BaLa11 (space group No. 164) by r2SCAN+rVV10 → area-weighted mean surface energy from the Wulff construction 0.72 J/m^2, fraction of the Wulff shape covered by the predominant {hkl} family 33 %, flatness of the Wulff polyhedron 1.52, elongation of the Wulff polyhedron 1, Wulff crystal sphericity 0.90, E_form (5 nm NP) 0.246 eV per atom
Sc2In4O9 (space group No. 165) by hybrid DFT (HSE06) → computed smallest valence-to-conduction band separation at the same k-point 4.14 eV, computed SOC-corrected band gap 4.01 eV
Ti2CN (space group No. 129) by DFT (r2SCAN) → density 5.16 g/cc, energy above the lowest-energy combination of other phases 15 meV/atom, E_coh per atom 6.93 eV per atom, DOS at E_F 0.27 per eV per atom
MnGa3Nb11WO36 (space group P1) by DFT (r2SCAN) → density 5.51 g/cc, energy above the lowest-energy combination of other phases 77 meV/atom
(11-1) ordered Hf0.5Ti0.5O2 surface (space group No. 13) by DFT (r2SCAN) → adsorption energy of intact CH4 (r²SCAN) -0.12 eV
Ca3ScAlSiS8 (space group P21/c) by hybrid DFT (HSE06) → computed smallest valence-to-conduction band separation at the same k-point 3.29 eV
Ag4PbMg7Ga4Se16 (space group No. 1) by HSEsol → heat of formation -0.88 eV per atom
Li2Mg3W5N10 (space group R3m) by DFT (r2SCAN) → volume per atom 9.7 Å³ per atom
Sn2Ge7Si2 (space group No. 138) by HSEsol → heat of formation 0.05 eV per atom
Ac3Sb2N (space group No. 62) by r2SCAN+rVV10 → magnetic moment 0.00 μB per atom
Hf5Re12Os12 (space group I-43m) by DFT (r2SCAN) → magnetic moment 0.00 μB per atom
Pt2CoGa (space group No. 139) by DFT (r2SCAN) → heat of formation -0.44 eV per atom